fcc Pt (100)/cubic SrS (100)
functional: r2SCAN+rVV10
shortest distance across: 2.34 Å
interface dipole: 2.56 eV

Pmmn Cu3Ge(100) on P42/mnm ZnSb2O6(101)
functional: r2SCAN+rVV10
remark: this method failed a lab check: work of separation
work of separation: 1.18 J/m²

cubic BaF2 (111)/trigonal MgAl2C2 (0001) interface
functional: r2SCAN+rVV10 with HSE06 band edges
valence offset (film less substrate): -6.37 eV
conduction offset (film less substrate): -0.0632 eV

junction between ZnxCd1−xSe (x = 0.0625) and CdxMg1−xSe (x = 0.3125) on a (001) GaSb substrate
functional: HSE06 + spin-orbit coupling
electron barrier from the first layer into the second: 0.761 eV
hole barrier from the first layer into the second: 0.443 eV
calculated first layer's gap: 1.40 eV
calculated second layer's gap: 2.61 eV

Fm-3m Ag(100) on Fm-3m BaO(100)
functional: r2SCAN+rVV10
remark: this method failed a lab check: work of separation
work of separation: 0.602 J/m²

hexagonal SrAs (10-10)/orthorhombic BaTiO3 (100) interface
functional: r2SCAN+rVV10 with HSE06 band edges
valence offset (film less substrate): 3.33 eV
conduction offset (film less substrate): 0.389 eV

4H-CdBr2 (0001) [4H polytype]/trigonal TiS2 (0001)
functional: r2SCAN+rVV10
work of separation: 0.222 J/m²
shortest distance across: 3.46 Å
interface dipole: -0.154 eV

LaPt/a-HfO2 interface
functional: r2SCAN with HSE06 band edges
remark: a learned potential made the glass; doubtful
hole barrier: 4.50 eV